According to PBEsol+DMFT, MnFe4Al3 in P4/mmm (-1% uniaxial strain along [001]) has a largest lasting moment of a d shell in the paramagnet of 1.758 μB and a largest instantaneous moment of a d shell of 2.524 μB.
At the PBEsol+DMFT level, MoSi in P2$_{1}$3 shows a largest lasting moment of a d shell in the paramagnet of 0.119 μB, a largest instantaneous moment of a d shell of 1.743 μB and a mass enhancement of the quasiparticles of 1.122.
At the PBEsol+DMFT level, ScCoCuSn in F$\bar{4}$3m shows a largest lasting moment of a d shell in the paramagnet of 0.484 μB, a largest instantaneous moment of a d shell of 1.427 μB and a mass enhancement of the quasiparticles of 1.503.
According to PBEsol+DMFT, NiCl3 in R-3c has a largest lasting moment of a d shell in the paramagnet of 0.691 μB, a largest instantaneous moment of a d shell of 1.393 μB and a mass enhancement of the quasiparticles of 2.341.
According to PBEsol+DMFT, Rb$_{2}$PdH$_{6}$ in Fm$\bar{3}$m has a largest lasting moment of a d shell in the paramagnet of 0.027 μB and a largest instantaneous moment of a d shell of 0.834 μB.
According to PBEsol+DMFT, NbSnS$_{2}$Se$_{2}$ in P$\bar{3}$m1 ((0001) in-plane biaxial strain of -0.5%) has a largest lasting moment of a d shell in the paramagnet of 0.194 μB, a largest instantaneous moment of a d shell of 1.711 μB and a mass enhancement of the quasiparticles of 1.149.
According to PBEsol+DMFT, Sc$_{4}$RhAu$_{2}$Ga in R$\bar{3}$m has a largest lasting moment of a d shell in the paramagnet of 0.030 μB, a largest instantaneous moment of a d shell of 1.177 μB and a mass enhancement of the quasiparticles of 1.009.
According to PBEsol+DMFT, AgCoCl$_{3}$ in Cmc2$_{1}$ has a largest lasting moment of a d shell in the paramagnet of 2.876 μB and a largest instantaneous moment of a d shell of 2.899 μB.